* antipolar o-HfO2 (Pbca) with 6.25% Y cation substitution compensated by 1.56% vacancies on the O sublattice, epitaxially strained to the (111) plane of the polar phase at +3% biaxial strain, in its own lowest-energy orientation, single Hf30Y2O63 SQS: r²SCAN+rVV10 (remark: not checked against measurements) pseudocubic lattice parameter, shortest axis 5.112 Å, intermediate pseudocubic lattice parameter 5.127 Å, largest of the three pseudocubic cell lengths 5.284 Å
* Y,Nb co-doped antipolar orthorhombic Pbca HfO2 with 6.25% Y and 6.25% Nb on the cation sites, epitaxially strained to the (001) plane of the polar phase at 0% biaxial strain, in its own lowest-energy orientation, single Hf28Y2Nb2O64 SQS: PBEsol (remark: not checked against measurements) pseudocubic lattice parameter, shortest axis 5.006 Å, intermediate pseudocubic lattice parameter 5.029 Å, largest of the three pseudocubic cell lengths 5.236 Å
* barium-doped Hf0.5Zr0.5O2 in the polar Pca2_1 phase, Ba on 3.12% of cation sites with compensating V_O on 1.56% of O sites, epitaxially strained to the (001) plane of the polar phase at 0% biaxial strain, in its own lowest-energy orientation, single Zr16Hf15BaO63 SQS: LDA (remark: not checked against measurements) pseudocubic lattice parameter, shortest axis 4.999 Å, intermediate pseudocubic lattice parameter 5.040 Å, largest of the three pseudocubic cell lengths 5.217 Å
* Ho-doped tetragonal (P42/nmc) ZrO2 with Ho on 6.25% of cation sites and compensating vacancies on 1.56% of O sites, zero stress, one Zr30Ho2O63 special quasirandom structure (SQS): HSE06 (remark: not checked against measurements) pseudocubic lattice parameter, shortest axis 5.092 Å, intermediate pseudocubic lattice parameter 5.098 Å, largest of the three pseudocubic cell lengths 5.182 Å
* non-polar orthorhombic (Pbcn) Hf0.5Zr0.5O2 with Mg on 6.25% of the cation sites and W on 6.25% of the cation sites, stress-free, one quasi-random Hf14Zr14Mg2W2O64 cell: r2SCAN (remark: not checked against measurements) pseudocubic lattice parameter, shortest axis 4.915 Å, intermediate pseudocubic lattice parameter 5.213 Å, largest of the three pseudocubic cell lengths 5.726 Å
* tetragonal polymorph of HfO2 (P42/nmc) with 6.25% of its cation sites taken by Sc and 3.12% by Mo, zero stress, one Hf29Sc2MoO64 special quasirandom structure (SQS): r2SCAN (remark: not checked against measurements; the tetragonal cell has distorted in this method) pseudocubic lattice parameter, shortest axis 5.063 Å, intermediate pseudocubic lattice parameter 5.065 Å, largest of the three pseudocubic cell lengths 5.200 Å
* antipolar o-HfO2 (Pbca) with 6.25% La cation substitution compensated by 1.56% vacancies on the O sublattice, epitaxially strained to the (111) plane of the polar phase at +2% biaxial strain, in its own lowest-energy orientation, single Hf30La2O63 SQS: r²SCAN+rVV10 (remark: not checked against measurements) pseudocubic lattice parameter, shortest axis 5.089 Å, intermediate pseudocubic lattice parameter 5.114 Å, largest of the three pseudocubic cell lengths 5.287 Å
* C-doped antipolar Pbca HfO2 (3.12% of anion sites) with charge-compensating vacancies on 3.12% of the O sites, σ = 0, Hf32C2O60 supercell: r²SCAN+rVV10 (remark: not checked against measurements) pseudocubic lattice parameter, shortest axis 5.022 Å, intermediate pseudocubic lattice parameter 5.071 Å, largest of the three pseudocubic cell lengths 5.199 Å
* gadolinium-doped ZrO2 in the polar Pca2_1 phase, Gd on 12.5% of cation sites with compensating V_O on 3.12% of O sites, epitaxially strained to the (001) plane of the polar phase at +2% biaxial strain, in its own lowest-energy orientation, single Zr28Gd4O62 SQS: r2SCAN (remark: not checked against measurements) pseudocubic lattice parameter, shortest axis 5.069 Å, intermediate pseudocubic lattice parameter 5.224 Å, largest of the three pseudocubic cell lengths 5.415 Å
* strontium-doped Hf0.5Zr0.5O2 in the polar Pca2_1 phase, Sr on 3.12% of cation sites with compensating V_O on 1.56% of O sites, epitaxially strained to the (111) plane of the polar phase at -3% biaxial strain, in its own lowest-energy orientation, single Zr16Hf15SrO63 SQS: r2SCAN (remark: not checked against measurements) pseudocubic lattice parameter, shortest axis 5.022 Å, intermediate pseudocubic lattice parameter 5.045 Å, largest of the three pseudocubic cell lengths 5.209 Å
* lutetium-doped ZrO2 in the polar Pca2_1 phase, Lu on 6.25% of cation sites with compensating V_O on 1.56% of O sites, epitaxially strained to the (001) plane of the polar phase at +2% biaxial strain, in its own lowest-energy orientation, single Zr30Lu2O63 SQS: LDA (remark: not checked against measurements) pseudocubic lattice parameter, shortest axis 4.959 Å, intermediate pseudocubic lattice parameter 5.127 Å, largest of the three pseudocubic cell lengths 5.320 Å
* Pca2₁ ZrO2, on a (101) polar-phase template at -1% epitaxial strain, each phase in its own minimum-energy orientation: PBEsol (remark: not checked against measurements) pseudocubic lattice parameter, shortest axis 5.000 Å, intermediate pseudocubic lattice parameter 5.067 Å, largest of the three pseudocubic cell lengths 5.256 Å
* neodymium-doped ZrO2 in the polar Pca2_1 phase, Nd on 6.25% of cation sites with compensating V_O on 1.56% of O sites, epitaxially strained to the (111) plane of the polar phase at 0% biaxial strain, in its own lowest-energy orientation, single Zr30Nd2O63 SQS: r2SCAN (remark: not checked against measurements) pseudocubic lattice parameter, shortest axis 5.098 Å, intermediate pseudocubic lattice parameter 5.142 Å, largest of the three pseudocubic cell lengths 5.306 Å
* antipolar o-ZrO2 (Pbca) with 6.25% Ba cation substitution compensated by 3.12% vacancies on the O sublattice, epitaxially strained to the (001) plane of the polar phase at +2% biaxial strain, in its own lowest-energy orientation, single Zr30Ba2O62 SQS: r2SCAN (remark: not checked against measurements) pseudocubic lattice parameter, shortest axis 4.998 Å, intermediate pseudocubic lattice parameter 5.173 Å, largest of the three pseudocubic cell lengths 5.438 Å
* non-polar orthorhombic (Pbcn) Hf0.5Zr0.5O2 with Ta on 12.5% of the cation sites and N on 6.25% of the anion sites, stress-free, one quasi-random Hf14Zr14Ta4O60N4 cell: PBEsol (remark: not checked against measurements) pseudocubic lattice parameter, shortest axis 4.934 Å, intermediate pseudocubic lattice parameter 5.172 Å, largest of the three pseudocubic cell lengths 5.674 Å
* Ho-doped monoclinic HfO2 (P21/c) with Ho on 12.5% of cation sites and charge-compensating vacancies on 3.12% of O sites, zero stress, one Hf28Ho4O62 special quasirandom structure (SQS): r²SCAN+rVV10 (remark: not checked against measurements) pseudocubic lattice parameter, shortest axis 5.140 Å, intermediate pseudocubic lattice parameter 5.198 Å, largest of the three pseudocubic cell lengths 5.297 Å